C17H18N4S (space group P-1) was studied in r2SCAN+rVV10, where its m_e* at 20° from the (010) plane normal equals 1.3 m_e, its electron effective mass at 9° from c* equals 3.5 m_e and its m_e* (19° from [100]) equals 10 m_e.